Computed values

When tetragonal PbCdS2 (P4/mmm) is calculated with BEEF-vdW, the formation energy per atom is -0.5 eV per atom. When cubic BaCaSnBiO6 (F-43m) is calculated with DFT-HSE06 (remark: doubtful: it includes the strain energy of another functional's geometry), the formation energy per atom is -1.9 eV per atom. When cubic Ba2HfFeO6 (Fm-3m) is calculated with rMS-RPBEl, the formation energy per atom is -2.5 eV per atom. When cubic Gd3SnC (Pm-3m) is calculated with MACE-MPA-0 (machine-learned potential), the formation energy per atom is -0.6 eV per atom.